When Al3 B1 P3 Sb1 [Amm2, No. 38] is calculated with AK13, the mean electronic relative permittivity is 7.914 and the long-wavelength refractive index (mean over directions) is 2.813. When Ag5 Au1 Fr2 S4 [C2/m, No. 12] is calculated with PBEsol, the mean electronic relative permittivity is 5.103 and the long-wavelength refractive index (mean over directions) is 2.259. We ran LDA on rock-salt CaO [Fm-3m] (at 4 GPa) and found that its mean electronic relative permittivity is 3.902, its long-wavelength refractive index (mean over directions) is 1.975 and its birefringence (extraordinary less ordinary index) is 0.000. In experiments on CaO (NaCl type, Fm-3m) at ambient pressure, the electronic permittivity is 3.28. In experiments on CaO (lime, Fm-3m) at ambient pressure, the refractive index is 1.84 (average index). We ran N12 on As1 O8 Sc2 Ta1 [Cmmm, No. 65] and found that its mean electronic relative permittivity is 5.125 and its long-wavelength refractive index (mean over directions) is 2.264.